| Formula | System | Theory | Remark | Segregation energy to the 6th atomic layer from the 9th (negative = energetically favored) [eV] |
|---|---|---|---|---|
| clean silicon (001) surface with a 2×1 reconstruction | neutral Sb atom on Si's site, 2.36 nm² slab cell | rev-vdW-DF2//r²SCAN+rVV10 | r2SCAN+rVV10 missed its lab check | -0.12 |